{"compound": "BiSc₃SeTe₅", "space_group": "Cm", "system": "-1% biaxial strain parallel to (100)", "method": "r²SCAN+rVV10", "largest Se–ligand distance in the first coordination shell [Å]": 3.322, "out-of-plane strain ε_⊥ for the (100) orientation [%]": 0.716}
{"compound": "AlBiSe", "space_group": "P21/m", "system": "+2.4% uniaxial strain along [010]", "method": "r²SCAN+D3(BJ)", "largest Se–ligand distance in the first coordination shell [Å]": 2.498, "average lateral strain [%]": -0.746}
{"compound": "GeK₃Se₃", "space_group": "C2/m", "system": "-3.6% biaxial strain parallel to (010)", "method": "DFT (r2SCAN)", "largest Se–ligand distance in the first coordination shell [Å]": 2.361, "out-of-plane strain ε_⊥ for the (010) orientation [%]": 2.821}
{"compound": "AlCl₇Se", "space_group": "P1", "system": "external pressure of 2 GPa", "method": "r²SCAN+D3(BJ)", "largest Se–ligand distance in the first coordination shell [Å]": 2.164, "ΔV/V [%]": -10.66}
{"compound": "Se", "space_group": "C2/m", "system": "at 1 GPa", "method": "rVV10", "largest Se–ligand distance in the first coordination shell [Å]": 2.358, "ΔV/V [%]": -5.462}
{"compound": "AlBeInSe₃Te", "space_group": "P1", "system": "external pressure of 6 GPa", "method": "DFT (r2SCAN)", "largest Se–ligand distance in the first coordination shell [Å]": 2.562, "ΔV/V [%]": -10.42}
{"compound": "In4Se5S", "space_group": "Cm", "system": "-1.2% uniaxial strain along [010]", "method": "r²SCAN+D3(BJ)", "largest Se–ligand distance in the first coordination shell [Å]": 2.803, "average lateral strain [%]": 0.334}
{"compound": "In₂S₂Se₂Zn", "space_group": "P1", "system": "external pressure of 4 GPa", "method": "hybrid DFT (HSE06)", "largest Se–ligand distance in the first coordination shell [Å]": 2.564, "ΔV/V [%]": -9.059}